Computed values

At the r2SCAN level, CuAgAu2 [P4/mmm] shows a D_calc of 14.72 g/cm3, an energy above the convex hull of competing phases of -2 meV per atom, an atomization energy per atom of 3.47 eV/atom and a DOS at the Fermi level of 0.27 per eV per atom.

At the r2SCAN level, Pd3S2 [R32] shows a D_calc of 7.41 g/cm3, an energy above the convex hull of competing phases of 114 meV per atom, an atomization energy per atom of 3.92 eV/atom and a DOS at the Fermi level of 0.36 per eV per atom.